First-principles data

Q: What does r2SCAN meta-GGA give for H at a vacancy trap on the Ta sublattice of TiTaN2 (#141) (H-N coordination number 1, one Ti leaves its site to form the antisite Ti_Ta) (remark: the real crystal is probably full of vacancies, unlike this ideal one)?
A: The net Bader charge of hydrogen is 0.46 e and the H Bader volume is 2.2 Å³.